Relaxed structures from a DFT study of these cases:
- an O vacancy with added H near the interface of SiO2 on GaN(1-100)
- an O vacancy near the interface of SiO2 on GaN(1-100)

They can include metastable forms and reference structures, such as a clean host or a free molecule. Learned potentials proposed many of the starting structures, and made any amorphous part.

A periodic cell (Ga80H5N80O69Si35, net moment 1 μB), relaxed in HSE06:
269
Lattice="12.7344 0 0 0 10.3688 0 -0.7418 0.9081 25.2844" pbc="T T T"
N 10.887 4.717 0.408
Ga 10.897 2.744 0.589
N 4.572 4.852 0.647
Ga 10.925 7.949 0.644
Ga 1.386 8.06 0.606
N 10.843 9.905 0.647
N 1.456 10.05 0.597
Ga 1.397 2.809 0.681
N 7.707 4.628 0.697
N 1.391 4.762 0.669
Ga 7.725 8.032 0.687
Ga 4.587 2.894 0.804
Ga 4.544 8.071 0.802
N 4.615 10.026 0.824
Ga 7.723 2.712 0.933
N 7.689 10 0.899
Ga 12.512 0.255 1.492
Ga 9.331 5.379 1.537
Ga 12.475 5.439 1.464
N 12.503 2.204 1.567
Ga 2.96 5.495 1.597
N 9.33 7.327 1.609
N 12.54 7.392 1.581
Ga 9.336 0.229 1.715
Ga 2.98 0.297 1.686
N 2.974 2.247 1.679
N 9.394 2.173 1.716
Ga 6.167 5.441 1.658
N 2.913 7.437 1.669
N 6.152 7.384 1.682
Ga 6.14 0.283 1.831
N 6.107 2.221 1.83
N 12.493 4.803 3.343
Ga 12.5 2.84 3.407
N 2.961 4.825 3.434
N 9.333 4.791 3.41
Ga 9.33 7.988 3.447
Ga 12.519 8.023 3.414
N 12.516 9.989 3.368
Ga 9.357 2.839 3.511
Ga 2.957 2.869 3.498
N 6.143 4.816 3.494
Ga 2.934 8.04 3.496
Ga 6.147 8.016 3.517
N 9.334 9.946 3.515
N 2.957 9.998 3.493
Ga 6.139 2.867 3.603
N 6.137 9.965 3.603
Ga 1.341 5.445 4.333
Ga 10.93 5.436 4.333
Ga 7.755 0.243 4.449
Ga 10.946 0.242 4.365
Ga 1.343 0.265 4.361
N 1.346 2.222 4.37
N 7.764 2.204 4.443
N 10.947 2.198 4.397
Ga 7.756 5.439 4.388
Ga 4.537 5.458 4.399
N 1.345 7.396 4.397
N 4.532 7.403 4.417
N 7.749 7.383 4.414
N 10.934 7.385 4.359
Ga 4.53 0.263 4.453
N 4.527 2.218 4.452
Ga 10.921 2.848 6.221
Ga 1.352 2.853 6.207
N 1.352 4.809 6.185
N 4.548 4.81 6.236
N 7.742 4.802 6.229
N 10.915 4.803 6.186
Ga 1.358 8.032 6.232
Ga 10.919 8.028 6.195
N 1.357 9.991 6.201
N 10.926 9.983 6.204
Ga 7.749 2.848 6.266
Ga 4.541 2.856 6.267
Ga 4.538 8.032 6.259
Ga 7.735 8.026 6.253
N 4.536 9.983 6.268
N 7.738 9.979 6.271
Ga 12.508 0.259 7.124
N 2.938 2.209 7.137
N 12.503 2.213 7.132
Ga 9.338 5.441 7.143
Ga 12.499 5.445 7.126
Ga 2.941 5.451 7.13
N 9.341 7.393 7.144
N 12.494 7.393 7.128
Ga 9.343 10.623 7.147
N 6.148 2.21 7.164
N 9.34 2.211 7.174
Ga 6.148 5.444 7.155
N 2.946 7.401 7.179
N 6.133 7.394 7.175
Ga 2.938 10.621 7.154
Ga 6.133 10.619 7.167
Ga -0.246 2.858 8.952
Ga 2.955 2.851 8.956
Ga 6.149 2.852 8.992
Ga 9.321 2.855 9.01
N -0.241 4.807 8.975
N 2.949 4.807 8.966
N 6.152 4.807 8.998
N 9.33 4.805 8.987
Ga -0.24 8.043 8.959
Ga 2.946 8.031 9.043
Ga 6.119 8.026 9.026
Ga 9.336 8.038 8.975
N -0.231 9.994 8.95
N 2.948 9.982 8.984
N 6.128 9.978 8.993
N 9.329 9.995 8.98
N 1.351 2.207 9.831
N 4.551 2.184 9.869
N 10.918 2.226 9.921
Ga 7.752 5.428 9.936
Ga 10.909 5.443 9.925
Ga 1.355 5.475 9.875
Ga 4.542 5.458 9.885
N 1.315 7.406 9.892
N 7.746 7.381 9.879
N 10.925 7.394 9.91
Ga 1.356 10.61 9.89
Ga 4.533 10.583 9.929
Ga 7.72 10.64 9.879
Ga 10.931 10.635 9.88
N 7.723 2.231 9.955
N 4.535 7.403 10.012
Ga 1.35 2.883 11.602
Ga 4.561 2.85 11.656
Ga 10.925 2.882 11.748
N 1.377 4.846 11.721
N 4.555 4.796 11.699
Ga 10.962 8.04 11.729
Ga 7.775 8.056 11.671
N 1.355 9.993 11.708
N 7.715 10.006 11.683
N 10.945 9.989 11.691
Ga 7.702 2.862 11.813
N 7.777 4.803 11.799
N 10.897 4.827 11.781
Ga 1.414 8.027 11.804
N 4.525 9.959 11.765
Ga 4.533 8.004 11.946
N 2.931 2.246 12.499
N -0.179 2.189 12.605
N 9.331 2.18 12.624
Ga 2.986 5.504 12.608
N 9.354 7.456 12.642
Ga 9.33 10.616 12.567
Ga -0.224 5.434 12.695
Ga 6.148 5.431 12.66
N 6.291 7.368 12.687
Ga 6.132 10.55 12.695
Ga -0.214 10.569 12.667
Ga 2.927 10.574 12.712
N 6.076 2.164 12.752
Ga 9.339 5.477 12.809
N -0.237 7.37 12.825
N 3.443 7.166 13.393
H 9.37 2.451 13.606
H 2.824 4.399 14.037
Si 2.861 2.857 14.093
Si -0.006 2.84 14.214
O -0.172 4.424 14.216
O 5.966 4.465 14.191
Si 9.33 8.231 14.243
O -0.166 9.642 14.242
O 6.165 9.569 14.232
O 9.288 9.824 14.174
H 2.872 10.335 14.224
Si 5.754 2.898 14.336
Si 6.494 8.006 14.338
Si 12.243 8.092 14.451
O 9.416 5.017 14.58
O 1.485 2.458 14.788
O 4.224 2.553 14.837
O 7.974 7.678 14.923
O 10.709 7.769 14.915
O 11.645 1.993 15.042
Si 3.896 7.304 15.058
O 5.504 7.115 15.233
O 6.577 2.173 15.482
O 0.288 7.353 15.661
O 3.719 8.77 15.778
O 3.158 6.168 15.959
Si 9.311 4.715 16.156
O 7.859 4.125 16.524
Si 11.346 2.321 16.594
O 10.357 3.562 16.598
Si 7.223 2.702 16.862
O 8.217 1.487 17.148
O 9.549 5.882 17.24
O 0.006 2.726 17.284
Si 0.18 7.48 17.291
O 10.747 1.038 17.363
Si 3.927 9.073 17.363
Si 2.896 6.29 17.565
O 0.458 9.049 17.559
O 2.828 10.219 17.695
O 1.315 6.465 17.845
O 6.275 2.926 18.134
O 11.558 7.144 18.08
O 3.657 7.628 18.065
O 5.314 9.561 18.06
Si 9.353 1.101 18.186
O 3.494 5.013 18.334
Si 1.449 9.905 18.484
Si 10.154 6.526 18.584
Si 0.433 2.437 18.813
O 9.013 10.076 18.843
O 0.756 0.876 19.006
O 1.702 3.32 19.119
O 9.046 7.57 19.105
O 9.452 2.277 19.294
Si 3.117 3.921 19.469
Si 5.775 2.499 19.603
O 4.187 2.732 19.56
O 1.842 8.957 19.706
Si 5.662 9.784 19.65
O 11.993 2.905 19.796
O 6.086 0.954 19.89
O 10.433 5.605 19.913
Si 8.592 8.908 19.852
O 6.978 8.92 20.076
Si 10.605 2.405 20.427
O 4.338 9.484 20.558
O 6.465 3.357 20.797
O 3.04 4.597 20.924
Si 2.924 8.724 20.862
O 10.862 0.922 20.97
O 3.283 7.171 20.953
O 8.151 5.346 21.135
O 5.426 5.718 21.23
O 9.443 9.094 21.231
Si 9.754 5.098 21.304
O 10.09 3.519 21.468
Si 6.7 4.762 21.555
Si 3.837 5.82 21.576
O 12.069 9.005 21.779
Si 10.72 9.921 21.808
O 2.075 9.144 22.159
O 10.323 5.782 22.694
Si 0.593 9.3 22.794
O 0.325 10.886 23.11
O 6.739 4.694 23.177
O 3.464 5.77 23.157
O 10.532 10.435 23.321
O 2.627 0.913 23.847
O 8.209 11.055 23.827
O 5.422 11.089 23.886
O 8.265 6.644 23.958
Si 9.87 6.482 24.095
O 5.621 6.819 24.119
O 0.551 8.445 24.157
Si 9.74 1.048 24.289
Si 1.093 1.304 24.26
Si 6.902 5.876 24.255
O 10.083 2.61 24.364
O 0.779 2.864 24.365
Si 4.035 6.627 24.386
O 10.446 7.933 24.368
Si 6.855 1.181 24.542
Si 4.028 1.319 24.502
O 4.075 2.911 24.548
O 3.478 8.106 24.525
H 7.004 8.752 24.455
O 6.944 2.751 24.659
H 0.684 6.008 24.989

A periodic cell (Ga80H4N80O70Si35), relaxed in r2SCAN:
269
Lattice="12.7344 0 0 0 10.3688 0 -0.7418 0.9081 25.2844" pbc="T T T"
N 10.906 4.738 0.473
Ga 10.927 2.764 0.609
N 4.603 4.854 0.621
Ga 10.959 7.971 0.641
Ga 1.411 8.08 0.598
N 10.872 9.928 0.646
N 1.483 10.069 0.585
Ga 1.429 2.83 0.673
N 7.74 4.653 0.704
N 1.414 4.784 0.656
Ga 7.763 8.045 0.682
Ga 4.62 2.904 0.794
Ga 4.569 8.069 0.753
N 4.643 10.031 0.805
Ga 7.755 2.736 0.945
N 7.721 10.008 0.898
Ga 12.546 0.277 1.492
Ga 12.512 5.466 1.482
N 12.54 2.227 1.57
Ga 9.358 5.405 1.574
Ga 2.994 5.513 1.572
Ga 6.192 5.46 1.643
N 9.367 7.353 1.618
N 12.572 7.419 1.583
N 2.946 7.456 1.647
Ga 9.366 0.248 1.723
Ga 3.01 0.313 1.675
N 9.426 2.192 1.73
N 3.005 2.264 1.67
N 6.177 7.402 1.658
Ga 6.168 0.294 1.822
N 6.136 2.234 1.827
N 12.545 4.831 3.348
Ga 12.547 2.87 3.412
N 9.39 4.818 3.433
N 3.008 4.854 3.41
Ga 12.564 8.058 3.416
N 12.56 10.021 3.369
Ga 3.001 2.898 3.488
Ga 9.406 2.866 3.524
N 6.198 4.842 3.478
Ga 6.191 8.043 3.498
Ga 9.384 8.019 3.456
Ga 2.978 8.07 3.477
N 2.998 10.026 3.484
N 9.385 9.975 3.524
Ga 6.182 2.893 3.599
N 6.182 9.99 3.599
Ga 1.395 5.482 4.323
Ga 1.389 0.301 4.361
Ga 4.573 0.296 4.443
Ga 7.802 0.276 4.447
Ga 10.997 0.276 4.377
N 4.568 2.248 4.446
N 7.808 2.234 4.444
N 10.999 2.233 4.412
N 1.393 2.256 4.371
Ga 4.589 5.49 4.367
Ga 7.809 5.47 4.385
Ga 10.994 5.47 4.352
N 1.394 7.433 4.393
N 4.575 7.435 4.397
N 7.795 7.415 4.403
N 10.991 7.419 4.376
Ga 1.41 2.9 6.208
Ga 10.988 2.892 6.239
N 4.621 4.848 6.191
N 7.827 4.84 6.222
N 11.012 4.846 6.206
N 1.423 4.853 6.167
Ga 1.415 8.081 6.229
Ga 4.592 8.076 6.238
Ga 7.803 8.065 6.242
Ga 10.998 8.069 6.216
N 1.407 10.037 6.204
N 10.993 10.024 6.22
Ga 4.593 2.898 6.261
Ga 7.811 2.886 6.266
N 4.586 10.025 6.259
N 7.802 10.016 6.27
Ga -0.164 0.313 7.149
Ga 2.991 0.306 7.149
N 2.989 2.256 7.141
Ga 3.018 5.497 7.089
Ga 6.216 5.485 7.109
Ga 9.427 5.48 7.143
N 6.192 7.435 7.142
N 9.411 7.433 7.142
Ga 6.19 0.296 7.15
Ga 9.404 0.296 7.156
N -0.164 2.267 7.158
N 6.202 2.251 7.152
N 9.4 2.252 7.184
Ga -0.13 5.494 7.156
N -0.158 7.445 7.174
N 3.002 7.451 7.166
N 6.249 4.847 8.936
N 3.07 4.853 8.886
Ga -0.166 2.922 8.983
Ga 3.012 2.914 8.961
Ga 6.212 2.897 8.98
Ga 9.39 2.898 9.026
N 9.464 4.849 8.987
N -0.062 4.876 9.014
Ga -0.143 8.11 9.012
Ga 3.01 8.104 9.017
Ga 6.191 8.078 8.981
Ga 9.423 8.08 8.973
N 6.187 10.025 8.972
N 9.395 10.036 8.992
N -0.166 10.06 8.982
N 3.006 10.052 8.98
Ga 4.649 5.483 9.824
N 7.816 7.429 9.839
N 4.613 2.243 9.861
N 1.412 2.266 9.886
N 10.986 2.264 9.936
Ga 7.842 5.473 9.857
Ga 11.075 5.479 9.934
N 4.601 7.442 9.948
N 11.008 7.431 9.929
Ga 1.428 10.631 9.942
Ga 4.598 10.657 9.905
Ga 7.772 10.687 9.873
Ga 10.988 10.673 9.911
N 7.774 2.27 9.955
Ga 1.566 5.582 9.97
N 1.423 7.556 9.991
Ga 7.817 8.11 11.626
Ga 1.368 2.816 11.694
Ga 4.565 2.874 11.667
N 4.637 4.828 11.656
N 7.84 4.839 11.677
N 4.582 10.016 11.724
N 10.983 9.98 11.728
N 7.739 10.058 11.681
Ga 7.716 2.906 11.825
Ga 10.967 2.908 11.77
N 11.116 4.852 11.78
Ga 11.017 8.025 11.761
Ga 4.625 8.086 11.811
N 1.426 9.982 11.771
Ga 1.445 8.05 11.958
Ga 2.875 5.571 12.106
N 2.979 2.167 12.51
N 9.352 2.21 12.619
Ga 6.232 5.468 12.586
Ga 9.423 5.485 12.62
N 6.297 7.411 12.58
N 9.37 7.454 12.638
Ga 9.359 10.648 12.583
N -0.196 2.154 12.664
Ga -0.175 10.566 12.697
Ga 6.153 10.628 12.712
N 6.061 2.246 12.819
Ga 3.016 10.611 12.763
N -0.178 7.313 12.918
N 1.707 4.384 12.997
N 3.137 7.391 13.028
Ga -0.118 5.33 13.052
H 9.393 2.537 13.59
Si 2.598 3.151 13.907
O 9.367 4.538 14.189
O 6.333 4.579 14.167
Si 6.387 8.008 14.242
Si 9.245 8.227 14.246
O 6.077 9.579 14.213
O 9.148 9.823 14.165
H 3.001 10.305 14.249
Si -0.097 2.746 14.325
Si 5.655 3.154 14.337
O -0.1 9.637 14.272
O 12.173 4.27 14.469
Si 12.212 8.117 14.497
O 4.034 3.429 14.563
O 1.452 2.469 14.829
Si 3.623 7.37 14.793
O 5.226 7.084 14.898
O 7.849 7.654 14.872
O 10.659 7.89 14.929
O 11.605 1.771 15.096
O 9.679 5.452 15.302
O 6.061 2.287 15.634
O 2.887 6.193 15.67
O 0.203 7.352 15.714
O 3.547 8.751 15.679
O 7.996 3.775 16.373
Si 9.396 4.493 16.605
Si 11.343 2.024 16.667
O 10.552 3.407 16.839
Si 7.05 2.599 16.874
O 7.901 1.266 17.174
O 10.501 0.812 17.305
O 0.063 2.168 17.346
Si 2.744 6.163 17.32
Si 0.023 7.368 17.337
Si 3.788 8.942 17.289
O 2.644 10.021 17.698
O 1.199 6.344 17.787
O 0.223 8.917 17.77
O 9.292 5.395 17.916
O 3.592 7.431 17.873
O 3.314 4.811 17.998
O 11.36 6.921 17.997
O 5.17 9.449 18.001
Si 9.134 0.973 18.162
O 6.325 3.095 18.221
Si 1.351 9.691 18.619
Si 0.445 2.182 18.915
Si 10.091 6.41 18.863
O 8.859 9.988 18.923
O 9.333 2.2 19.218
O 1.677 3.147 19.178
Si 3.051 3.93 19.347
O 8.985 7.498 19.274
O 0.798 11.026 19.328
Si 5.788 2.529 19.634
O 4.211 2.852 19.631
Si 5.558 9.786 19.57
O 6.056 0.948 19.702
O 11.916 2.761 19.724
O 1.861 8.628 19.707
Si 8.454 8.845 19.96
O 6.822 8.876 20.096
O 10.597 5.698 20.233
Si 10.505 2.302 20.35
O 4.209 9.676 20.483
O 2.949 4.864 20.661
O 10.731 0.815 20.895
O 6.542 3.209 20.906
Si 2.938 8.74 20.899
O 8.209 5.258 21.206
O 5.466 5.549 21.169
O 3.618 7.33 21.159
O 9.3 9.053 21.347
O 10.068 3.4 21.445
Si 9.803 4.998 21.461
Si 3.904 5.818 21.532
Si 6.751 4.658 21.601
O 12.005 8.992 21.786
Si 10.629 9.874 21.827
O 2.012 9.198 22.122
Si 0.539 9.327 22.783
O 10.362 5.596 22.88
O 3.524 5.669 23.118
O 0.308 10.921 23.098
O 6.75 4.682 23.22
O 10.545 10.456 23.325
O 2.644 0.918 23.824
O 8.232 11.082 23.815
O 5.449 11.1 23.873
O 8.296 6.653 23.954
O 5.642 6.83 24.087
O 0.537 8.47 24.147
Si 1.109 1.322 24.243
Si 9.892 6.463 24.171
Si 9.761 1.079 24.292
Si 6.928 5.893 24.263
Si 4.053 6.595 24.336
O 10.104 2.645 24.369
O 0.811 2.888 24.352
O 10.474 7.929 24.369
Si 6.879 1.195 24.542
Si 4.047 1.328 24.485
O 4.097 2.922 24.531
O 3.47 8.073 24.479
H 7.057 8.756 24.457
O 6.971 2.764 24.676
H 0.694 6.034 24.975
